SrMo₂Si₂C in #123 by r2SCAN meta-GGA => DOS at the Fermi level 0.41 per eV per atom
SrCoPuO₅ in #15 by r2SCAN+U => ΔHf -2.58 eV per atom
MgSO₃ in #62 by r2SCAN meta-GGA => conduction-band effective mass 1.40 m0
RhZn2 in Cmcm by r2SCAN meta-GGA => C44 55.7 GPa, C55 100 GPa, C66 75.3 GPa
Sc₂AgAuSn₂ in #6 by r2SCAN meta-GGA => DOS at the Fermi level 0.054 per eV per atom
AuSb₄ in #14 by r2SCAN+rVV10 => DOS at the Fermi level (SOC included) 0.36 per eV per atom
Na₂ScPaSe₄ in #10 by r2SCAN meta-GGA => Drude plasma energy ħΩ_p 1.10 eV, root-mean-square Fermi velocity 1.82 ×10⁵ m/s, ρ0 × λ 77.4 ×10⁻¹⁶ Ω m², minimum plasma frequency 0.18 eV, largest principal value of ωp 1.56 eV, best-axis ρλ 41.2 ×10⁻¹⁶ Ω m²
TaFeAs in Pnma by r2SCAN meta-GGA => EFG Vzz (Ta) -11.5 ×10²¹ V/m², ηQ(Ta) 0.63, modulus of the tantalum nuclear quadrupole coupling e²Qq/h 880 MHz, highest Ta NQR frequency 181 MHz, EFG Vzz (Fe) -1.12 ×10²¹ V/m², ηQ(Fe) 0.31
C₁₆H₁₀CdCl₂N₁₀S₂ in #2 by r2SCAN+rVV10 => convex hull distance ΔE_hull 308 meV per atom, cohesive energy of the solid 4.97 eV per atom, ρ 1.92 g/cm³
Nb₅O₉ in #2 by r2SCAN meta-GGA => C45 2.4 GPa, C46 17.4 GPa, C56 25.8 GPa
AgTaF6 in P-31c by r2SCAN meta-GGA => hydrostatic pressure coefficient of the energy gap -115 meV/GPa, calculated V(dE_g/dV) 1.06 eV, calculated slope of the minimum direct gap vs. ln(V/V0) 1.01 eV, incompressibility K 9.2 GPa
Sc2Cu4Be3 in Fmmm by r2SCAN meta-GGA => unscreened Drude plasma frequency ħω_p 4.67 eV, minimum Drude plasma frequency over polarization directions 4.49 eV, lowest volume plasmon energy Ep 15.30 eV, plasmonic quality factor −ε1/ε2 at 633 nm 0.55, fraction of incident sunlight absorbed by an opaque specimen 39 %, light transmittance τv of a 10 nm layer 36 %
Cr₃RhP₄ in #6 by r2SCAN meta-GGA (remark: metallic, and in good metals electrons carry most of the heat) => K/μ 1.27, longitudinal speed of sound 6.28 km s⁻¹, transverse acoustic velocity 3.89 km s⁻¹, vm 4.29 km s⁻¹, θD 534 K, amorphous limit of the lattice thermal conductivity 1.4 W/m·K
La3PdGe2 in Pnma by r2SCAN meta-GGA => net spin moment 0.16 μB per atom
CaLaPtAg in #38 by r2SCAN meta-GGA => calculated band gap 0.00 eV
Cs₂HgF in #12 by r2SCAN+rVV10 => EFG Vzz (F) 0.25 ×10²¹ V/m², ηQ(F) 0.29
C₇H₁₇Cl₂F₃N₂O₄Pt in #2 by r2SCAN+rVV10 => E_coh with spin-orbit coupling 4.10 eV per atom
SrIrCuSi₂ in #119 by r2SCAN meta-GGA => DOS at the Fermi level (SOC included) 0.41 per eV per atom
BaSr₂Ga₂Si₂ in #71 by r2SCAN meta-GGA => Ba 5d PDOS at EF (states/eV/Ba atom) 0.50, Sr 4d PDOS at EF (states/eV/Sr atom) 0.28, Ga 4s PDOS at EF (states/eV/Ga atom) 0.028, Ga 4p PDOS at EF (states/eV/Ga atom) 0.21, Si 3p PDOS at EF (states/eV/Si atom) 0.15
La2Ru5B4 in Fmmm by r2SCAN meta-GGA => DOS at the Fermi level 0.61 per eV per atom
ordered IrGe₀.₂₅Si₀.₇₅ in #6 by r2SCAN meta-GGA => ratio of absorption cross-section to particle volume for a small sphere suspended in water at wavelengths of 400 to 700 nm 7.9 μm²/μm³, ratio of absorption cross-section to particle volume for a small sphere suspended in water at wavelengths of 700 to 1350 nm 7.6 μm²/μm³
Ba₃MgNp₂O₉ in #5 by r2SCAN+U => electron occupation of the 5p subshell per barium atom 5.9, occupied Ba 5p band center relative to the valence band maximum -12.20 eV, electron occupation of the 6d subshell per neptunium atom 1.6, occupied Np 6d band center relative to the valence band maximum -4.02 eV, electron occupation of the 5f subshell per neptunium atom 3.6, occupied Np 5f band center relative to the valence band maximum -1.76 eV
V₅Mo₃ in #123 by r2SCAN meta-GGA => ε″ (interband, 3 eV) 21, ε″ (interband, 5 eV) 14
Rb₂SrCd₂Te₄ in #12 by r2SCAN+rVV10 => ΔHf -1.16 eV per atom